Calculated properties

formula  method  remark  EWF [eV]
interface between Mg3Al and a-HfSiO4  DFT-r2SCAN  a learned potential made the glass; this method failed a lab check: effective work function on HfO₂  3.64
interface between Ir3Al and a-HfO2  DFT-r2SCAN  a learned potential made the glass; this method failed a lab check: effective work function on HfO₂  4.43
CaTa on amorphous Al2O3  DFT-r2SCAN  a learned potential made the glass; this method failed a lab check: effective work function on HfO₂  3.25
Mg on amorphous Al2O3  DFT-r2SCAN  a learned potential made the glass; this method failed a lab check: effective work function on HfO₂  3.41